Relaxed structures from a DFT study of Cl on Te's site at the Zn core of the 30° Shockley partial in ZnTe (F-43m)

They can include metastable forms and reference structures, such as a clean host or a free molecule. Learned potentials proposed many of the starting structures, and made any amorphous part.

The defect in the perfect supercell (ClTe287Zn288, charge +1), relaxed in r2SCAN:
576
Lattice="22.469 -21.184 0 22.469 21.184 0 0 0 17.2967" pbc="T T T"
Te 22.472 -18.536 0.003
Zn 24.971 -17.654 0.002
Te 17.475 -15.007 0.003
Te 24.965 -15.007 0.002
Zn 19.973 -14.122 0.003
Zn 27.462 -14.127 0.002
Te 12.482 -11.479 0.002
Te 19.97 -11.476 0.002
Te 27.458 -11.478 0.002
Zn 14.978 -10.593 0.002
Zn 22.466 -10.593 0.003
Zn 29.952 -10.603 0.004
Te 29.944 -7.952 0.004
Te 14.978 -7.946 0.002
Te 22.465 -7.945 0.002
Zn 9.987 -7.064 0.002
Zn 17.474 -7.062 0.002
Zn 24.959 -7.063 0.003
Zn 32.431 -7.084 0.021
Te 9.987 -4.416 0.002
Te 17.475 -4.414 0.002
Te 24.961 -4.415 0.003
Te 39.953 -4.431 0.038
Zn 4.999 -3.533 0.002
Zn 12.484 -3.533 0.002
Zn 19.97 -3.53 0.003
Zn 27.451 -3.529 0.007
Zn 34.889 -3.536 0.033
Te 4.996 -0.885 0.003
Te 12.483 -0.884 0.002
Te 19.97 -0.881 0.003
Te 27.457 -0.884 0.003
Te 42.446 -0.881 0.004
Zn 0.013 0.003 0.002
Zn 7.494 -0.002 0.002
Zn 14.979 -0.001 0.002
Zn 22.465 0 0.003
Zn 29.946 0.004 0.005
Zn 37.451 0.01 0.037
Te 7.492 2.647 0.002
Te 14.979 2.649 0.002
Te 22.467 2.648 0.003
Te 29.956 2.647 0.003
Te 37.448 2.646 0.002
Zn 9.988 3.529 0.002
Zn 17.474 3.532 0.002
Zn 24.962 3.53 0.003
Zn 32.45 3.527 0.005
Zn 39.949 3.534 0.006
Te 9.987 6.18 0.002
Te 17.473 6.185 0.001
Te 24.964 6.177 0.003
Te 32.455 6.172 0.003
Zn 12.482 7.059 0.001
Zn 19.973 7.056 0.003
Zn 27.461 7.059 0.003
Zn 34.95 7.059 0.003
Te 12.48 9.716 0.002
Te 19.974 9.707 0.004
Te 27.462 9.706 0.003
Zn 22.473 10.587 0.003
Zn 29.96 10.587 0.003
Te 22.473 13.238 0.004
Te 29.96 13.235 0.003
Zn 24.973 14.12 0.003
Te 24.968 16.769 0.003
Zn 20.004 17.659 0.01
Te 36.207 -4.423 2.128
Zn 21.228 -17.649 2.165
Te 21.221 -15.004 2.164
Te 28.709 -15.008 2.164
Zn 16.227 -14.122 2.165
Zn 23.719 -14.122 2.164
Te 16.226 -11.477 2.164
Te 23.715 -11.475 2.164
Te 31.202 -11.479 2.165
Zn 11.234 -10.595 2.164
Zn 18.723 -10.592 2.164
Zn 26.211 -10.595 2.165
Te 33.696 -7.951 2.169
Te 11.234 -7.948 2.164
Te 18.722 -7.945 2.164
Te 26.209 -7.946 2.165
Zn 13.731 -7.063 2.164
Zn 21.217 -7.061 2.165
Zn 28.7 -7.064 2.17
Zn 36.184 -7.074 2.177
Te 6.243 -4.417 2.165
Te 13.731 -4.415 2.164
Te 21.219 -4.413 2.165
Te 28.714 -4.416 2.161
Zn 8.741 -3.534 2.164
Zn 16.227 -3.531 2.164
Zn 23.713 -3.53 2.167
Zn 31.205 -3.53 2.169
Zn 38.691 -3.504 2.189
Te 1.251 -0.883 2.165
Te 8.739 -0.885 2.164
Te 16.227 -0.882 2.164
Te 23.715 -0.883 2.165
Te 31.209 -0.888 2.159
Te 38.706 -0.872 2.177
Zn 3.751 -0.001 2.164
Zn 11.236 -0.002 2.164
Zn 18.722 0.001 2.165
Zn 26.208 0.001 2.167
Zn 33.706 -0.023 2.157
Zn 41.211 0.011 2.17
Te 3.747 2.646 2.164
Te 11.235 2.647 2.164
Te 26.212 2.647 2.165
Te 33.709 2.625 2.156
Te 18.722 2.651 2.164
Te 41.197 2.652 2.166
Zn 6.244 3.527 2.164
Zn 13.731 3.53 2.163
Zn 21.219 3.529 2.165
Zn 28.706 3.53 2.166
Zn 36.197 3.531 2.167
Te 13.729 6.182 2.163
Te 21.219 6.179 2.166
Te 28.71 6.176 2.165
Te 36.2 6.175 2.164
Zn 8.736 7.054 2.165
Zn 16.222 7.071 2.159
Zn 23.716 7.059 2.165
Zn 31.206 7.056 2.166
Te 16.217 9.729 2.152
Te 23.717 9.708 2.166
Te 31.207 9.703 2.165
Zn 11.227 10.58 2.168
Zn 18.722 10.587 2.163
Zn 26.215 10.589 2.165
Te 18.721 13.24 2.165
Te 26.215 13.237 2.166
Zn 21.225 14.119 2.163
Zn 28.714 14.118 2.165
Te 21.225 16.769 2.171
Zn 23.728 17.655 2.165
Te 22.471 -18.536 4.327
Zn 24.97 -17.653 4.327
Te 17.477 -15.004 4.327
Te 24.965 -15.007 4.326
Zn 19.974 -14.12 4.327
Zn 27.462 -14.126 4.327
Te 12.482 -11.479 4.326
Te 19.971 -11.474 4.326
Te 27.459 -11.477 4.327
Zn 14.978 -10.593 4.326
Zn 22.468 -10.591 4.327
Zn 29.953 -10.598 4.328
Te 14.978 -7.946 4.326
Te 22.466 -7.944 4.327
Te 29.953 -7.948 4.327
Zn 9.987 -7.065 4.327
Zn 17.474 -7.061 4.327
Zn 24.96 -7.061 4.327
Zn 32.443 -7.068 4.333
Te 9.987 -4.417 4.326
Te 17.475 -4.413 4.327
Te 24.968 -4.414 4.326
Te 32.457 -4.419 4.324
Te 39.942 -4.413 4.328
Zn 4.997 -3.534 4.327
Zn 12.483 -3.533 4.326
Zn 19.97 -3.529 4.328
Zn 27.462 -3.531 4.327
Zn 34.945 -3.531 4.316
Te 4.995 -0.886 4.326
Te 12.483 -0.884 4.326
Te 19.97 -0.88 4.327
Te 27.464 -0.885 4.325
Te 34.957 -0.889 4.323
Te 42.446 -0.881 4.329
Zn 0.009 0.003 4.328
Zn 7.493 -0.004 4.326
Zn 14.979 -0.001 4.326
Zn 22.466 0 4.328
Zn 29.957 -0.002 4.327
Zn 37.447 0.011 4.338
Te 7.49 2.645 4.327
Te 14.978 2.649 4.326
Te 22.467 2.649 4.328
Te 29.96 2.643 4.325
Te 37.45 2.651 4.328
Zn 9.987 3.526 4.327
Zn 17.472 3.535 4.324
Zn 24.963 3.53 4.328
Zn 32.458 3.517 4.322
Zn 39.948 3.536 4.329
Te 9.985 6.175 4.327
Te 17.47 6.188 4.322
Te 24.964 6.177 4.328
Te 32.458 6.165 4.324
Zn 12.48 7.055 4.327
Zn 19.969 7.06 4.326
Zn 27.461 7.058 4.328
Zn 34.95 7.059 4.326
Te 12.479 9.706 4.327
Te 19.968 9.711 4.326
Te 27.462 9.706 4.328
Zn 14.973 10.587 4.326
Zn 22.468 10.589 4.326
Zn 29.96 10.586 4.328
Te 14.974 13.241 4.327
Te 22.466 13.239 4.327
Te 29.96 13.234 4.327
Zn 17.472 14.121 4.328
Zn 24.967 14.12 4.326
Te 24.966 16.768 4.328
Zn 19.975 17.658 4.329
Zn 21.226 -17.65 6.489
Te 21.221 -15.005 6.489
Te 28.709 -15.008 6.488
Zn 16.228 -14.12 6.489
Zn 23.718 -14.122 6.489
Te 16.227 -11.475 6.489
Te 23.715 -11.475 6.488
Te 31.203 -11.479 6.488
Zn 11.234 -10.596 6.489
Zn 18.723 -10.591 6.488
Zn 26.211 -10.594 6.488
Te 11.234 -7.949 6.489
Te 18.723 -7.944 6.488
Te 26.21 -7.946 6.489
Te 33.699 -7.949 6.489
Zn 13.73 -7.063 6.489
Zn 21.218 -7.06 6.488
Zn 28.703 -7.064 6.489
Zn 36.189 -7.061 6.488
Te 6.242 -4.418 6.488
Te 13.731 -4.415 6.488
Te 21.222 -4.412 6.489
Te 28.713 -4.416 6.489
Te 36.195 -4.413 6.49
Zn 8.74 -3.534 6.488
Zn 16.226 -3.531 6.488
Zn 23.718 -3.53 6.489
Zn 31.205 -3.531 6.489
Zn 38.691 -3.526 6.489
Te 1.252 -0.884 6.489
Te 8.739 -0.886 6.489
Te 16.226 -0.882 6.488
Te 23.718 -0.883 6.489
Te 31.209 -0.887 6.489
Te 38.701 -0.882 6.489
Zn 3.751 -0.001 6.489
Zn 11.235 -0.004 6.488
Zn 18.721 0.004 6.488
Zn 26.213 -0.001 6.489
Zn 33.7 -0.004 6.489
Zn 41.199 0.007 6.489
Te 3.746 2.646 6.489
Te 11.234 2.645 6.488
Te 26.215 2.646 6.489
Te 33.707 2.639 6.489
Te 18.719 2.655 6.488
Te 41.196 2.65 6.489
Zn 6.244 3.527 6.489
Zn 13.73 3.527 6.488
Zn 21.217 3.531 6.489
Zn 28.711 3.527 6.489
Zn 36.199 3.535 6.489
Te 13.729 6.177 6.488
Te 21.216 6.181 6.488
Te 28.712 6.173 6.489
Te 36.2 6.178 6.489
Zn 31.21 7.049 6.489
Zn 8.736 7.055 6.488
Zn 16.224 7.06 6.488
Zn 23.714 7.06 6.489
Te 16.223 9.712 6.488
Te 23.714 9.709 6.489
Te 31.209 9.698 6.489
Zn 11.227 10.584 6.488
Zn 18.721 10.59 6.488
Zn 26.213 10.589 6.489
Te 18.72 13.242 6.488
Te 26.212 13.237 6.489
Zn 21.221 14.122 6.488
Zn 28.712 14.118 6.489
Te 21.219 16.77 6.488
Zn 23.72 17.654 6.488
Zn 29.953 -10.598 8.649
Te 29.953 -7.948 8.65
Zn 24.96 -7.062 8.649
Zn 32.444 -7.067 8.645
Te 39.942 -4.413 8.649
Zn 19.97 -3.529 8.649
Te 19.97 -0.88 8.649
Te 42.446 -0.881 8.648
Zn 0.009 0.003 8.649
Zn 22.466 0 8.649
Zn 37.447 0.011 8.64
Te 22.467 2.649 8.649
Te 37.45 2.651 8.65
Zn 24.963 3.53 8.649
Zn 39.948 3.536 8.649
Te 24.964 6.177 8.649
Zn 12.479 7.054 8.65
Zn 27.461 7.058 8.649
Te 12.479 9.706 8.649
Te 27.462 9.706 8.649
Zn 29.96 10.586 8.649
Te 14.975 13.241 8.648
Te 29.959 13.234 8.65
Zn 17.472 14.121 8.649
Te 24.966 16.768 8.649
Zn 19.975 17.658 8.648
Te 22.471 -18.536 8.65
Zn 24.97 -17.654 8.65
Te 17.477 -15.004 8.65
Te 24.965 -15.007 8.65
Zn 19.974 -14.12 8.65
Zn 27.462 -14.126 8.65
Te 12.482 -11.479 8.651
Te 19.971 -11.474 8.65
Te 27.459 -11.477 8.65
Zn 14.978 -10.593 8.651
Zn 22.467 -10.591 8.65
Te 14.978 -7.946 8.651
Te 22.466 -7.944 8.65
Zn 9.987 -7.065 8.65
Zn 17.474 -7.061 8.65
Te 9.987 -4.417 8.65
Te 17.475 -4.413 8.65
Te 24.968 -4.414 8.651
Te 32.456 -4.419 8.653
Zn 4.997 -3.533 8.65
Zn 12.483 -3.533 8.651
Zn 27.462 -3.531 8.65
Zn 34.945 -3.53 8.664
Te 4.995 -0.886 8.651
Te 12.483 -0.884 8.651
Te 27.464 -0.885 8.652
Te 34.957 -0.889 8.655
Zn 7.493 -0.004 8.651
Zn 14.979 -0.001 8.651
Zn 29.957 -0.002 8.651
Te 7.49 2.645 8.65
Te 14.978 2.649 8.651
Te 29.96 2.643 8.652
Zn 9.987 3.526 8.65
Zn 17.472 3.535 8.652
Zn 32.458 3.516 8.656
Te 9.984 6.175 8.65
Te 17.47 6.187 8.655
Te 32.458 6.164 8.654
Zn 19.969 7.06 8.651
Zn 34.95 7.059 8.651
Te 19.968 9.711 8.651
Zn 14.973 10.587 8.65
Zn 22.468 10.589 8.651
Te 22.466 13.239 8.65
Zn 24.967 14.12 8.651
Zn 21.228 -17.649 10.812
Te 21.221 -15.004 10.812
Te 28.709 -15.008 10.812
Zn 16.227 -14.122 10.812
Zn 23.719 -14.122 10.812
Te 16.226 -11.477 10.813
Te 23.715 -11.475 10.813
Te 31.202 -11.479 10.812
Zn 11.234 -10.595 10.813
Zn 18.723 -10.592 10.812
Zn 26.21 -10.595 10.812
Te 33.696 -7.951 10.808
Te 11.234 -7.948 10.813
Te 18.722 -7.945 10.812
Te 26.208 -7.946 10.812
Zn 13.73 -7.063 10.813
Zn 21.217 -7.061 10.812
Zn 28.7 -7.065 10.807
Zn 36.185 -7.074 10.798
Te 6.243 -4.417 10.812
Te 13.731 -4.415 10.813
Te 21.218 -4.413 10.812
Te 28.713 -4.417 10.816
Zn 8.74 -3.534 10.812
Zn 16.227 -3.531 10.812
Zn 23.713 -3.53 10.81
Zn 31.204 -3.531 10.809
Zn 38.69 -3.505 10.788
Te 1.251 -0.883 10.812
Te 8.739 -0.885 10.813
Te 16.227 -0.882 10.812
Te 23.715 -0.883 10.812
Te 31.209 -0.889 10.818
Te 38.706 -0.873 10.802
Zn 3.751 -0.001 10.813
Zn 11.236 -0.002 10.813
Zn 18.722 0.001 10.812
Zn 26.208 0.001 10.81
Zn 33.707 -0.026 10.822
Zn 41.21 0.011 10.807
Te 3.746 2.646 10.812
Te 11.235 2.647 10.813
Te 26.212 2.647 10.812
Te 33.71 2.623 10.822
Te 18.722 2.651 10.813
Te 41.197 2.652 10.811
Zn 6.244 3.527 10.812
Zn 13.73 3.53 10.813
Zn 21.219 3.529 10.812
Zn 28.706 3.53 10.811
Zn 36.197 3.531 10.81
Te 13.729 6.182 10.814
Te 21.219 6.179 10.811
Te 28.709 6.176 10.812
Te 36.2 6.174 10.813
Zn 8.736 7.054 10.812
Zn 16.222 7.071 10.818
Zn 23.716 7.059 10.812
Zn 31.206 7.056 10.811
Te 16.217 9.728 10.824
Te 23.717 9.708 10.811
Te 31.207 9.703 10.812
Zn 11.226 10.58 10.808
Zn 18.722 10.587 10.813
Zn 26.215 10.589 10.812
Te 18.721 13.24 10.812
Te 26.215 13.237 10.811
Zn 21.225 14.119 10.814
Zn 28.714 14.118 10.812
Te 21.225 16.769 10.806
Zn 23.728 17.655 10.812
Te 36.206 -4.423 10.852
Te 39.954 -4.431 12.939
Zn 37.449 0.01 12.941
Te 22.472 -18.536 12.974
Zn 24.971 -17.654 12.975
Te 17.475 -15.007 12.975
Te 24.965 -15.007 12.975
Zn 19.973 -14.122 12.974
Zn 27.462 -14.127 12.975
Te 12.482 -11.479 12.975
Te 19.97 -11.476 12.975
Te 27.458 -11.478 12.975
Zn 14.978 -10.593 12.975
Zn 22.466 -10.592 12.974
Zn 29.952 -10.603 12.973
Te 29.943 -7.952 12.973
Te 14.978 -7.946 12.975
Te 22.465 -7.945 12.974
Zn 9.987 -7.064 12.975
Zn 17.474 -7.062 12.975
Zn 24.959 -7.063 12.974
Zn 32.429 -7.082 12.956
Te 9.987 -4.416 12.975
Te 17.475 -4.414 12.975
Te 24.961 -4.415 12.973
Te 32.44 -4.433 12.994
Zn 4.999 -3.533 12.975
Zn 12.484 -3.533 12.975
Zn 19.97 -3.53 12.974
Zn 27.451 -3.529 12.97
Zn 34.899 -3.547 12.963
Te 4.996 -0.885 12.975
Te 12.483 -0.884 12.975
Te 19.97 -0.881 12.974
Te 27.457 -0.884 12.974
Te 34.969 -0.919 13.008
Te 42.446 -0.881 12.973
Zn 0.013 0.003 12.975
Zn 7.494 -0.002 12.975
Zn 14.979 -0.001 12.975
Zn 22.465 0 12.974
Zn 29.947 0.003 12.971
Te 7.492 2.647 12.975
Te 14.979 2.649 12.975
Te 22.467 2.648 12.974
Te 29.956 2.646 12.974
Te 37.448 2.646 12.975
Zn 9.988 3.529 12.975
Zn 17.474 3.532 12.975
Zn 24.962 3.53 12.974
Zn 32.45 3.527 12.972
Zn 39.948 3.534 12.971
Te 9.987 6.18 12.975
Te 17.473 6.185 12.976
Te 24.964 6.177 12.974
Te 32.455 6.172 12.974
Zn 12.482 7.059 12.975
Zn 19.973 7.056 12.974
Zn 27.461 7.059 12.974
Zn 34.95 7.059 12.975
Te 12.479 9.715 12.975
Te 19.974 9.707 12.972
Te 27.462 9.706 12.974
Zn 14.967 10.608 12.988
Zn 22.473 10.587 12.974
Zn 29.96 10.587 12.974
Te 22.473 13.238 12.973
Te 29.959 13.235 12.974
Te 14.966 13.287 12.986
Zn 17.49 14.092 12.985
Zn 24.973 14.12 12.974
Te 24.968 16.769 12.974
Zn 20.004 17.66 12.967
Zn 21.231 -17.649 15.137
Te 21.221 -15.005 15.137
Te 28.713 -15.005 15.137
Zn 16.227 -14.122 15.137
Zn 23.719 -14.123 15.137
Te 16.226 -11.477 15.137
Te 23.714 -11.476 15.137
Te 31.207 -11.47 15.137
Zn 11.234 -10.595 15.137
Zn 18.723 -10.592 15.137
Zn 26.209 -10.596 15.137
Te 11.234 -7.948 15.137
Te 18.722 -7.945 15.137
Te 26.207 -7.947 15.137
Te 33.674 -7.929 15.136
Zn 13.731 -7.063 15.137
Zn 21.217 -7.061 15.137
Zn 28.698 -7.066 15.136
Zn 36.151 -7.097 15.134
Cl 35.984 -4.49 15.132
Te 6.243 -4.417 15.137
Te 13.731 -4.415 15.137
Te 21.218 -4.413 15.137
Te 28.694 -4.417 15.137
Zn 8.741 -3.533 15.137
Zn 16.227 -3.531 15.137
Zn 23.712 -3.53 15.137
Zn 31.171 -3.52 15.135
Zn 39.104 -3.387 15.137
Te 1.253 -0.883 15.137
Te 8.74 -0.885 15.137
Te 16.227 -0.883 15.137
Te 23.714 -0.883 15.137
Te 31.197 -0.882 15.137
Te 38.687 -0.844 15.137
Zn 3.754 0 15.137
Zn 11.236 -0.002 15.137
Zn 18.722 0.001 15.137
Zn 26.207 0.001 15.137
Zn 33.683 0.007 15.135
Zn 41.221 0.02 15.137
Te 3.748 2.648 15.137
Te 11.235 2.648 15.137
Te 26.211 2.647 15.137
Te 33.702 2.643 15.137
Te 18.722 2.651 15.137
Te 41.196 2.656 15.137
Zn 6.246 3.53 15.137
Zn 13.731 3.529 15.137
Zn 21.219 3.529 15.137
Zn 28.705 3.531 15.137
Zn 36.197 3.531 15.137
Te 13.73 6.181 15.137
Te 21.22 6.178 15.137
Te 28.709 6.176 15.137
Te 36.2 6.174 15.137
Zn 8.74 7.06 15.137
Zn 16.224 7.062 15.137
Zn 23.717 7.058 15.137
Zn 31.206 7.056 15.137
Te 16.225 9.721 15.137
Te 23.718 9.707 15.137
Te 31.207 9.703 15.137
Zn 11.235 10.586 15.137
Zn 18.73 10.575 15.137
Zn 26.216 10.589 15.137
Te 18.739 13.231 15.137
Te 26.215 13.237 15.137
Zn 21.241 14.12 15.137
Zn 28.714 14.119 15.137
Te 21.224 16.77 15.137
Zn 23.73 17.655 15.137
Te 32.438 -4.434 17.278
Te 34.968 -0.913 17.266
Zn 14.967 10.61 17.284
Te 14.965 13.289 17.285
Zn 17.49 14.091 17.288
